First-principles data

Within r2SCAN with HSE06 band edges, C on O's site in NdB3O6 (space group C2/c) (site 8f at 0.1 0.31 0.99, in the growth that favours it most) (remark: further charges may be stable) is found to have a formation energy with the Fermi level at midgap of 3.76 eV.
Within r2SCAN with HSE06 band edges, the point defect Hf_Al in monoclinic Al7BN8 (space group Cm) (site 4b at 0.34 0.24 0.17, in the growth that favours it most) is found to have a formation energy with the Fermi level at midgap of 1.02 eV.